Within r2SCAN+rVV10, CH2F2 adsorbed on bare Rh(111) (coverage 1.01 per nm², intact) is found to have a shortest nonbonded distance from adsorbate F to surface Rh of 2.82 Å, a largest change in C-F bond length on adsorption of 0.006 Å and a largest change in C-H bond length on adsorption of 0.004 Å.